Relaxed structures from a DFT study of W on Si's site near the interface of pseudomorphic Si0.75Ge0.25 on Si(001)

They can include metastable forms and reference structures, such as a clean host or a free molecule. Learned potentials proposed many of the starting structures, and made any amorphous part.

A periodic cell (Ge30Si209W, charge +2, net moment 2 μB), relaxed in r2SCAN:
240
Lattice="12.174 0 0 0 12.174 0 0 0 32.9198" pbc="T T T"
Si 7.915 0.6 0.685
Si 11.565 1.855 0.69
Si 3.041 3.035 0.71
Si 6.682 4.288 0.689
Ge 10.346 5.475 0.711
Si 1.831 6.685 0.706
Si 5.47 7.926 0.705
Ge 9.122 9.135 0.711
Ge 0.63 10.31 0.688
Si 4.269 11.566 0.712
Ge 0.008 0.031 2.085
Si 3.656 1.22 2.08
Ge 7.306 2.449 2.082
Si 10.966 3.639 2.104
Si 2.406 4.856 2.062
Si 6.102 6.113 2.056
Si 9.747 7.312 2.115
Si 1.226 8.484 2.104
Si 4.852 9.742 2.083
Si 8.467 10.982 2.084
Ge 4.254 5.495 3.439
Si 7.915 6.709 3.436
Si 1.865 0.606 3.462
Si 5.471 1.797 3.457
Si 9.165 3.029 3.471
Si 0.607 4.273 3.457
Si 11.583 7.89 3.469
Si 3.042 9.133 3.461
Si 6.67 10.352 3.455
Ge 10.307 11.565 3.488
Si 6.084 0.005 4.835
Si 3.61 7.322 4.84
Si 7.29 8.521 4.788
Si 10.967 9.709 4.819
Si 2.46 10.973 4.819
Si 9.718 1.246 4.886
Ge 1.208 2.435 4.864
Ge 4.868 3.629 4.876
Ge 8.53 4.881 4.851
Si 0.004 6.08 4.854
Si 7.89 0.639 6.213
Si 10.386 5.461 6.245
Si 1.828 6.679 6.224
Ge 5.485 7.88 6.202
Ge 9.137 9.08 6.195
Ge 0.619 10.358 6.212
Si 4.261 11.61 6.194
Si 11.538 1.818 6.259
Si 3.032 3.043 6.279
Si 6.711 4.25 6.258
Si 12.166 0.018 7.629
Si 3.652 1.22 7.615
Si 7.304 2.438 7.616
Si 10.962 3.648 7.629
Si 2.428 4.876 7.622
Si 6.08 6.054 7.624
Si 9.717 7.252 7.608
Si 1.206 8.5 7.578
Ge 4.877 9.786 7.593
Ge 8.538 10.982 7.605
Si 1.829 0.61 8.973
Si 5.478 1.849 8.971
Si 9.137 3.02 8.982
Si 0.614 4.26 8.995
Si 4.266 5.438 8.983
Si 7.911 6.645 8.971
Ge 11.553 7.914 8.99
Ge 3.013 9.138 8.997
Si 6.717 10.358 8.989
Si 10.38 11.568 9.02
Si 1.24 2.433 10.338
Si 8.503 4.836 10.338
Ge 6.111 0.026 10.37
Si 9.729 1.209 10.365
Si 4.865 3.64 10.374
Si 0.016 6.081 10.37
Ge 3.661 7.267 10.401
Ge 7.322 8.515 10.36
Si 10.951 9.758 10.408
Si 2.375 10.981 10.371
Ge 11.591 1.792 11.743
Si 3.036 3.025 11.729
Si 6.707 4.236 11.725
Ge 10.326 5.504 11.735
Si 7.952 0.619 11.784
Si 1.8 6.682 11.77
Si 5.511 7.884 11.774
Si 9.143 9.153 11.78
Si 0.612 10.336 11.769
Ge 4.226 11.571 11.761
Si 3.603 1.236 13.142
Si 7.318 2.446 13.12
Si 2.391 4.837 13.089
Si 6.165 6.073 13.101
Si 9.711 7.338 13.146
Si 1.243 8.524 13.127
Ge 10.943 3.654 13.178
Ge 4.881 9.71 13.179
Si 8.526 10.966 13.152
Si 0.005 12.134 13.161
Si 1.826 0.578 14.519
Ge 5.479 1.809 14.515
Si 9.086 3.062 14.538
Si 0.637 4.253 14.529
W 4.271 5.471 14.522
Si 7.928 6.702 14.539
Ge 11.567 7.945 14.515
Si 10.356 11.551 14.521
Si 3.022 9.119 14.551
Si 6.737 10.347 14.552
Ge 9.713 1.218 15.912
Ge 1.222 2.418 15.921
Si 8.512 4.881 15.913
Ge 0.016 6.074 15.934
Si 7.314 8.521 15.911
Si 10.945 9.771 15.928
Si 2.428 10.953 15.902
Si 6.083 12.14 15.923
Si 4.887 3.619 15.981
Si 3.645 7.345 15.962
Si 7.881 0.593 17.308
Si 11.557 1.824 17.317
Si 3.06 3.033 17.327
Si 6.717 4.267 17.304
Si 10.327 5.463 17.296
Si 1.847 6.704 17.33
Si 5.499 7.933 17.294
Si 9.133 9.13 17.284
Si 0.611 10.356 17.28
Si 4.253 11.553 17.278
Si 9.737 7.306 18.648
Si 3.652 1.198 18.664
Si 7.306 2.435 18.664
Si 10.947 3.654 18.664
Si 2.441 4.869 18.669
Si 6.088 6.097 18.651
Si 1.209 8.536 18.661
Si 4.874 9.749 18.66
Si 8.513 10.95 18.657
Si 12.17 12.171 18.658
Si 1.825 0.603 20.022
Si 5.481 1.825 20.02
Si 9.134 3.037 20.027
Si 0.61 4.263 20.017
Si 4.271 5.482 20.019
Si 7.914 6.701 20.013
Si 11.561 7.915 20.014
Si 3.046 9.136 20.014
Si 6.697 10.353 20.026
Si 10.346 11.561 20.015
Si 6.091 0.007 21.383
Si 9.74 1.214 21.382
Si 1.214 2.437 21.375
Si 4.868 3.655 21.377
Si 8.518 4.875 21.374
Si 12.171 6.093 21.374
Si 3.65 7.31 21.375
Si 7.301 8.525 21.379
Si 10.95 9.74 21.378
Si 2.433 10.957 21.381
Si 7.918 0.611 22.743
Si 11.569 1.826 22.738
Si 3.044 3.048 22.734
Si 6.699 4.263 22.736
Si 10.349 5.481 22.733
Si 1.826 6.7 22.733
Si 5.478 7.916 22.736
Si 9.129 9.132 22.739
Si 0.608 10.348 22.737
Si 4.264 11.57 22.737
Si 12.172 0.003 24.098
Si 3.648 1.224 24.094
Si 7.304 2.441 24.097
Si 10.954 3.657 24.094
Si 2.43 4.876 24.093
Si 6.083 6.091 24.094
Si 9.736 7.308 24.095
Si 1.213 8.526 24.096
Si 4.867 9.745 24.095
Si 8.52 10.961 24.101
Si 1.827 0.614 25.455
Si 5.48 1.829 25.453
Si 9.133 3.047 25.457
Si 0.609 4.266 25.454
Si 4.261 5.481 25.452
Si 7.914 6.697 25.454
Si 11.565 7.915 25.455
Si 3.043 9.136 25.452
Si 6.695 10.35 25.456
Si 10.35 11.569 25.458
Si 6.081 0.006 26.814
Si 9.736 1.224 26.818
Si 1.214 2.443 26.814
Si 4.865 3.657 26.811
Si 8.517 4.873 26.815
Si 12.169 6.093 26.816
Si 3.648 7.311 26.809
Si 7.302 8.525 26.812
Si 10.954 9.745 26.816
Si 2.432 10.965 26.813
Si 7.91 0.612 28.172
Si 11.568 1.833 28.176
Si 3.046 3.049 28.172
Si 6.694 4.261 28.173
Si 10.347 5.479 28.174
Si 1.828 6.702 28.17
Si 5.479 7.913 28.166
Si 9.131 9.135 28.173
Si 0.612 10.353 28.171
Si 4.259 11.57 28.174
Si 0.001 0.008 29.531
Si 3.648 1.227 29.535
Si 7.295 2.438 29.535
Si 10.952 3.659 29.54
Si 2.433 4.879 29.529
Si 6.075 6.09 29.529
Si 9.73 7.308 29.529
Si 1.218 8.531 29.531
Si 4.868 9.741 29.525
Si 8.517 10.965 29.534
Si 1.829 0.613 30.895
Si 5.475 1.83 30.902
Si 9.125 3.042 30.893
Si 0.617 4.267 30.892
Si 4.258 5.482 30.898
Si 7.904 6.699 30.884
Si 11.566 7.911 30.88
Si 3.054 9.128 30.889
Si 6.691 10.352 30.889
Si 10.351 11.576 30.886
Si 8.491 4.872 32.238
Si 0.015 6.102 32.245
Si 7.271 8.521 32.242
Si 10.948 9.742 32.222
Si 2.468 10.966 32.24
Si 6.081 0.003 32.259
Si 9.738 1.224 32.26
Si 1.217 2.445 32.256
Si 4.854 3.659 32.264
Si 3.646 7.309 32.265

A periodic cell (Ge30Si209W, charge +2), relaxed in r2SCAN:
240
Lattice="12.174 0 0 0 12.174 0 0 0 32.9198" pbc="T T T"
Si 7.925 0.604 0.691
Si 11.573 1.857 0.695
Si 3.048 3.035 0.714
Si 6.691 4.291 0.694
Ge 10.354 5.481 0.719
Si 1.838 6.687 0.712
Si 5.481 7.928 0.712
Ge 9.132 9.139 0.718
Ge 0.639 10.311 0.694
Si 4.281 11.566 0.72
Ge 0.027 0.03 2.087
Si 3.672 1.219 2.083
Ge 7.325 2.451 2.086
Si 10.982 3.639 2.107
Si 2.42 4.854 2.064
Si 6.122 6.114 2.062
Si 9.767 7.318 2.126
Si 1.243 8.485 2.111
Si 4.874 9.742 2.095
Si 8.487 10.985 2.091
Ge 4.264 5.501 3.44
Si 7.931 6.715 3.444
Si 1.877 0.614 3.469
Si 5.486 1.803 3.46
Si 9.181 3.035 3.48
Si 0.617 4.28 3.461
Si 11.598 7.906 3.485
Si 3.055 9.139 3.468
Si 6.693 10.355 3.469
Ge 10.324 11.576 3.496
Si 6.108 0.011 4.838
Si 3.631 7.324 4.842
Si 7.327 8.522 4.804
Si 10.994 9.728 4.838
Si 2.479 10.978 4.825
Si 9.747 1.251 4.895
Ge 1.227 2.44 4.869
Ge 4.886 3.631 4.875
Ge 8.556 4.884 4.859
Si 0.024 6.084 4.857
Si 7.915 0.642 6.217
Si 1.841 6.692 6.225
Ge 5.503 7.888 6.202
Ge 9.173 9.081 6.223
Ge 0.636 10.393 6.237
Si 4.278 11.622 6.191
Si 11.56 1.834 6.279
Si 3.047 3.056 6.282
Si 6.727 4.255 6.258
Si 10.41 5.469 6.259
Si 3.67 1.226 7.611
Si 7.329 2.439 7.609
Si 10.99 3.659 7.65
Si 2.451 4.887 7.622
Si 6.103 6.056 7.619
Si 9.775 7.247 7.643
Si 1.221 8.513 7.577
Ge 4.906 9.797 7.584
Ge 8.563 10.985 7.617
Si 0.033 0.059 7.674
Si 1.871 0.679 9.033
Si 5.5 1.84 8.952
Si 9.151 3.031 8.99
Si 0.647 4.281 9.021
Si 4.284 5.453 8.982
Si 7.934 6.653 8.965
Ge 11.618 7.9 9.046
Ge 3.017 9.178 8.967
Si 6.728 10.36 8.992
Si 10.401 11.577 9.034
Si 4.902 3.625 10.339
Si 8.514 4.846 10.34
Ge 6.133 0.028 10.37
Si 9.753 1.223 10.37
Si 1.342 2.533 10.426
Ge 3.66 7.309 10.356
Ge 7.325 8.504 10.358
Si 10.967 9.753 10.419
Si 2.393 11 10.371
Si 0.135 6.068 10.458
Ge 11.648 1.791 11.727
Si 6.696 4.269 11.711
Ge 10.347 5.545 11.714
Si 5.493 7.865 11.745
Si 7.962 0.637 11.786
Si 9.13 9.152 11.77
Si 0.624 10.331 11.763
Ge 4.232 11.585 11.761
Si 3.152 3.191 11.859
Si 1.97 6.617 11.896
Si 3.645 1.274 13.126
Si 7.34 2.481 13.101
Ge 10.968 3.665 13.119
Si 5.746 5.949 13.069
Si 9.558 7.294 13.136
Si 1.227 8.491 13.105
Si 8.515 10.965 13.14
Ge 4.862 9.689 13.156
Si 0.018 12.124 13.155
Si 3.24 5.129 13.344
Si 1.86 0.557 14.481
Ge 5.472 1.902 14.531
Si 9.11 3.086 14.542
Si 0.668 4.271 14.505
Si 7.658 6.633 14.463
Ge 11.479 7.928 14.453
Si 3.003 9.031 14.549
Si 6.698 10.363 14.53
Si 10.345 11.548 14.499
Si 4.807 3.813 15.841
W 2.563 4.894 15.844
Si 3.659 7.16 15.839
Si 6.079 0.006 15.898
Ge 9.699 1.21 15.89
Ge 1.174 2.336 15.935
Si 8.428 4.893 15.872
Ge 12.067 6.095 15.944
Si 7.245 8.499 15.865
Si 10.908 9.749 15.901
Si 2.436 10.911 15.878
Si 5.425 7.881 17.239
Si 9.081 9.103 17.239
Si 0.582 10.36 17.228
Si 4.255 11.534 17.232
Si 7.864 0.589 17.292
Si 11.496 1.817 17.335
Si 6.627 4.269 17.267
Si 10.227 5.445 17.306
Si 1.757 6.738 17.338
Si 3.018 2.967 17.358
Si 7.269 2.433 18.623
Si 6.074 6.098 18.635
Si 9.701 7.311 18.638
Si 4.857 9.721 18.617
Si 8.496 10.929 18.624
Si 12.154 12.156 18.645
Si 3.698 1.138 18.677
Si 10.886 3.645 18.664
Si 2.398 4.857 18.689
Si 1.2 8.604 18.677
Si 1.803 0.611 19.995
Si 5.488 1.829 20.027
Si 9.075 3.03 20.017
Si 0.546 4.255 20.009
Si 4.258 5.481 20.001
Si 7.888 6.698 20.012
Si 11.538 7.898 19.993
Si 3.056 9.139 20.012
Si 6.679 10.33 19.991
Si 10.318 11.545 19.994
Si 9.713 1.2 21.361
Si 1.199 2.433 21.363
Si 4.849 3.652 21.375
Si 8.496 4.869 21.37
Si 12.156 6.093 21.372
Si 3.635 7.301 21.371
Si 7.287 8.521 21.373
Si 10.944 9.738 21.363
Si 2.431 10.964 21.371
Si 6.081 12.153 21.367
Si 7.902 0.595 22.732
Si 11.542 1.819 22.718
Si 3.024 3.044 22.727
Si 6.678 4.26 22.735
Si 10.328 5.473 22.727
Si 1.812 6.696 22.729
Si 5.466 7.908 22.731
Si 9.119 9.123 22.728
Si 0.596 10.348 22.721
Si 4.255 11.566 22.73
Si 12.164 0.001 24.086
Si 3.641 1.22 24.089
Si 7.293 2.428 24.088
Si 10.946 3.648 24.086
Si 2.422 4.87 24.092
Si 6.075 6.086 24.096
Si 9.73 7.301 24.091
Si 1.209 8.525 24.089
Si 4.859 9.737 24.091
Si 8.518 10.951 24.095
Si 1.817 0.609 25.448
Si 5.47 1.823 25.449
Si 9.121 3.038 25.448
Si 0.598 4.26 25.449
Si 11.557 7.914 25.449
Si 4.251 5.476 25.451
Si 7.906 6.692 25.453
Si 3.035 9.132 25.451
Si 6.689 10.342 25.451
Si 10.342 11.565 25.453
Si 9.736 1.219 26.816
Si 1.213 2.438 26.812
Si 4.865 3.651 26.811
Si 8.515 4.864 26.811
Si 12.168 6.088 26.812
Si 3.646 7.305 26.809
Si 7.302 8.519 26.813
Si 10.955 9.74 26.814
Si 2.431 10.96 26.811
Si 6.081 12.172 26.81
Si 7.908 0.608 28.172
Si 11.565 1.829 28.175
Si 3.043 3.044 28.172
Si 6.69 4.257 28.173
Si 10.343 5.475 28.171
Si 1.824 6.698 28.171
Si 5.476 7.91 28.168
Si 9.129 9.133 28.173
Si 0.61 10.349 28.172
Si 4.257 11.566 28.174
Si 0.008 0.003 29.533
Si 3.655 1.222 29.537
Si 7.301 2.433 29.537
Si 10.959 3.656 29.541
Si 2.438 4.874 29.532
Si 6.081 6.085 29.532
Si 9.736 7.303 29.528
Si 1.223 8.526 29.533
Si 4.874 9.737 29.526
Si 8.523 10.961 29.536
Si 1.833 0.61 30.898
Si 5.478 1.829 30.906
Si 9.129 3.042 30.896
Si 0.619 4.266 30.895
Si 4.26 5.481 30.902
Si 7.907 6.699 30.887
Si 11.568 7.91 30.881
Si 3.058 9.126 30.893
Si 6.696 10.351 30.892
Si 10.356 11.575 30.889
Si 8.504 4.872 32.243
Si 0.026 6.1 32.249
Si 7.284 8.519 32.247
Si 10.961 9.739 32.225
Si 2.482 10.962 32.245
Si 6.094 0.001 32.263
Si 9.75 1.222 32.262
Si 1.228 2.44 32.258
Si 4.866 3.657 32.269
Si 3.658 7.307 32.271

A periodic cell (Ge30Si209W, net moment 2 μB), relaxed in r2SCAN:
240
Lattice="12.174 0 0 0 12.174 0 0 0 32.9198" pbc="T T T"
Si 7.916 0.61 0.685
Si 11.565 1.865 0.69
Si 3.039 3.043 0.709
Si 6.681 4.298 0.688
Ge 10.345 5.486 0.711
Si 1.831 6.696 0.707
Si 5.471 7.936 0.704
Ge 9.123 9.146 0.711
Ge 0.63 10.32 0.689
Si 4.27 11.576 0.712
Ge 0.015 0.036 2.083
Si 3.661 1.226 2.077
Ge 7.311 2.455 2.08
Si 10.97 3.645 2.101
Si 2.409 4.862 2.059
Si 6.107 6.119 2.053
Si 9.751 7.32 2.115
Si 1.232 8.491 2.104
Si 4.858 9.749 2.083
Si 8.474 10.989 2.084
Ge 4.25 5.508 3.436
Si 7.912 6.721 3.433
Si 1.866 0.62 3.462
Si 5.471 1.809 3.457
Si 9.164 3.042 3.47
Si 0.605 4.286 3.456
Si 11.581 7.905 3.47
Si 3.041 9.146 3.462
Si 6.671 10.365 3.455
Ge 10.309 11.579 3.49
Si 6.09 0.014 4.834
Ge 8.534 4.889 4.847
Si 3.614 7.33 4.838
Si 7.294 8.529 4.785
Si 10.973 9.719 4.821
Si 2.467 10.984 4.819
Si 9.724 1.256 4.884
Ge 1.214 2.444 4.861
Ge 4.871 3.637 4.872
Si 0.006 6.088 4.85
Si 7.891 0.654 6.213
Si 10.383 5.476 6.244
Si 1.823 6.693 6.219
Ge 5.481 7.896 6.2
Ge 9.133 9.094 6.193
Ge 0.619 10.374 6.213
Si 4.262 11.626 6.194
Si 11.54 1.834 6.259
Si 3.032 3.059 6.278
Si 6.709 4.264 6.256
Si 12.172 0.032 7.63
Si 3.658 1.234 7.612
Si 7.307 2.45 7.612
Si 10.965 3.659 7.625
Si 2.43 4.888 7.617
Si 6.082 6.065 7.619
Si 9.719 7.263 7.606
Si 1.209 8.51 7.575
Ge 4.883 9.798 7.592
Ge 8.543 10.992 7.603
Si 1.832 0.629 8.974
Si 5.479 1.866 8.971
Si 9.136 3.036 8.98
Si 0.614 4.277 8.993
Si 4.263 5.457 8.98
Si 7.906 6.662 8.968
Ge 11.548 7.932 8.986
Ge 3.007 9.154 8.991
Si 6.713 10.377 8.986
Si 10.377 11.586 9.016
Si 1.246 2.45 10.337
Si 8.504 4.849 10.333
Ge 6.118 0.041 10.37
Si 9.734 1.223 10.361
Si 4.868 3.656 10.37
Si 0.015 6.094 10.364
Ge 3.661 7.281 10.396
Ge 7.323 8.528 10.356
Si 10.953 9.773 10.404
Si 2.38 10.994 10.368
Ge 11.59 1.81 11.74
Si 3.04 3.044 11.73
Si 6.706 4.253 11.723
Ge 10.323 5.52 11.731
Si 7.952 0.638 11.781
Si 1.797 6.699 11.765
Si 5.505 7.901 11.77
Si 9.139 9.171 11.774
Si 0.608 10.354 11.764
Ge 4.223 11.59 11.756
Si 3.607 1.25 13.14
Si 7.321 2.462 13.12
Si 2.391 4.855 13.088
Si 6.162 6.088 13.098
Si 9.713 7.352 13.138
Si 1.244 8.539 13.119
Si 8.532 10.982 13.148
Ge 10.945 3.667 13.173
Ge 4.885 9.726 13.175
Si 0.009 12.148 13.157
Si 1.823 0.595 14.513
Ge 5.478 1.824 14.511
Si 9.085 3.08 14.536
Si 0.633 4.27 14.525
W 4.268 5.488 14.52
Si 7.927 6.718 14.532
Ge 11.564 7.963 14.508
Si 3.02 9.138 14.542
Si 6.735 10.365 14.544
Si 10.354 11.568 14.514
Ge 9.718 1.232 15.907
Ge 1.226 2.432 15.917
Si 8.515 4.896 15.907
Ge 0.017 6.09 15.927
Si 7.316 8.535 15.902
Si 10.947 9.785 15.921
Si 2.428 10.968 15.897
Si 6.089 12.154 15.921
Si 4.889 3.637 15.975
Si 3.641 7.363 15.956
Si 7.881 0.608 17.302
Si 11.556 1.84 17.312
Si 3.06 3.048 17.32
Si 6.718 4.283 17.299
Si 10.326 5.478 17.292
Si 1.844 6.719 17.326
Si 5.498 7.945 17.285
Si 9.131 9.144 17.276
Si 0.608 10.37 17.274
Si 4.252 11.567 17.27
Si 6.089 6.109 18.646
Si 9.737 7.318 18.642
Si -0.001 0.01 18.653
Si 3.655 1.211 18.658
Si 7.311 2.448 18.658
Si 10.951 3.666 18.66
Si 2.444 4.881 18.665
Si 1.209 8.55 18.657
Si 4.874 9.76 18.652
Si 8.516 10.961 18.651
Si 1.824 0.615 20.015
Si 5.481 1.839 20.012
Si 9.134 3.051 20.022
Si 0.609 4.276 20.013
Si 4.269 5.495 20.015
Si 7.913 6.714 20.009
Si 11.558 7.928 20.01
Si 3.044 9.147 20.009
Si 6.695 10.363 20.018
Si 10.345 11.573 20.009
Si 6.092 0.017 21.376
Si 9.742 1.224 21.376
Si 1.218 2.447 21.37
Si 4.872 3.665 21.372
Si 8.521 4.884 21.37
Si -0.001 6.103 21.37
Si 3.652 7.32 21.371
Si 7.302 8.535 21.375
Si 10.951 9.75 21.374
Si 2.436 10.967 21.376
Si 7.916 0.62 22.736
Si 11.568 1.836 22.733
Si 3.043 3.058 22.729
Si 6.698 4.273 22.732
Si 10.348 5.491 22.73
Si 1.826 6.71 22.73
Si 5.477 7.926 22.733
Si 9.127 9.143 22.736
Si 0.606 10.358 22.732
Si 4.263 11.58 22.732
Si 0.001 0.011 24.093
Si 3.652 1.232 24.09
Si 7.307 2.447 24.093
Si 10.957 3.664 24.09
Si 2.434 4.883 24.089
Si 6.086 6.099 24.091
Si 9.739 7.315 24.092
Si 1.216 8.534 24.093
Si 4.87 9.753 24.091
Si 8.522 10.969 24.097
Si 5.479 1.838 25.449
Si 4.26 5.49 25.449
Si 3.043 9.145 25.449
Si 1.827 0.623 25.451
Si 9.132 3.055 25.452
Si 0.609 4.275 25.45
Si 7.914 6.705 25.451
Si 11.564 7.924 25.452
Si 6.695 10.359 25.453
Si 10.349 11.578 25.455
Si 6.085 0.012 26.811
Si 9.74 1.231 26.815
Si 1.218 2.45 26.811
Si 4.87 3.663 26.808
Si 8.52 4.878 26.812
Si -0.001 6.099 26.813
Si 3.652 7.317 26.806
Si 7.306 8.532 26.81
Si 10.958 9.751 26.813
Si 2.436 10.971 26.81
Si 7.91 0.62 28.171
Si 11.568 1.842 28.174
Si 3.046 3.057 28.17
Si 6.693 4.269 28.171
Si 10.346 5.486 28.171
Si 1.828 6.71 28.168
Si 5.479 7.921 28.165
Si 9.131 9.144 28.172
Si 0.612 10.361 28.169
Si 4.26 11.579 28.173
Si 0.006 0.013 29.529
Si 3.653 1.233 29.534
Si 7.299 2.443 29.534
Si 10.957 3.665 29.539
Si 2.438 4.885 29.528
Si 6.08 6.095 29.528
Si 9.735 7.312 29.527
Si 1.222 8.536 29.529
Si 4.873 9.746 29.523
Si 8.522 10.971 29.532
Si 1.829 0.621 30.893
Si 5.475 1.838 30.901
Si 9.125 3.051 30.892
Si 0.617 4.276 30.891
Si 4.257 5.491 30.897
Si 7.904 6.707 30.883
Si 11.565 7.92 30.878
Si 3.055 9.137 30.888
Si 6.692 10.36 30.887
Si 10.352 11.584 30.885
Si 8.496 4.878 32.237
Si 0.02 6.109 32.245
Si 7.277 8.526 32.241
Si 10.954 9.747 32.22
Si 2.474 10.972 32.239
Si 6.087 0.008 32.257
Si 9.743 1.229 32.258
Si 1.221 2.449 32.254
Si 4.858 3.665 32.262
Si 3.651 7.315 32.265
